* CoPdY4 (C2/c), (110) surface, d_slab = 12.7 Å: r2SCAN work function 3.22 eV
* Hf2SSe3, neutral Hf vacancy (site 3 of 3) in a sheet, 36-atom supercell: r2SCAN (remark: doubtful: the moment doesn't fit the electron count, so bands are partly filled on this k-mesh) net spin moment of the cell 3.052 μB, largest spin moment on one atom 0.402 μB
* CaMnSb2 (P4/nmm): PBEsol (remark: not the ground state) volume 23.5 Å³/atom
* Cd2ZnNAs (P21/m): PET-MAD-S 1.6 (machine-learned potential) formation energy 0.12 eV/atom
* Nb2CSi (P63/mmc): rev-vdW-DF2 (remark: doubtful: it includes the strain energy of another functional's geometry) formation energy -0.60 eV/atom
* Cd2Te5Zn3 (R3m), As substituting for Te (site 4 of 5), 1-in-20 replacement: HSE06 (remark: doubtful: it includes the strain energy of another functional's geometry) substitution energy 1.78 eV
* ZrTaSe2Te2 (P-3m1): rVV10 density of states within about 0.4 eV of the Fermi level 0.421 states/eV per atom
* HfSe2 (R-3m), 2D sheet, 2-layer slab: SCAN electron affinity 5.03 eV
* Ag2CuInS4 (I-4): r2SCAN density of states within about 0.2 eV of the Fermi level 0.736 states/eV per atom
* Pd5Ti3 (P4/mmm), Hf substituting for Pd (next to 9 Pd and 5 Ti), 1-in-20 replacement: HSE06 substitution energy 2.14 eV
* Al2Cu2IrPtZr2 (P-4m2): PBEsol density of states within about 0.4 eV of the Fermi level 0.493 states/eV per atom
* CrMgS4Sc (Imma), Ti substituting for Sc, 1-in-4 replacement: PBEsol (remark: doubtful: the moment doesn't fit the electron count, so bands are partly filled on this k-mesh) net spin moment of the cell 12.75 μB, largest spin moment on one atom 2.779 μB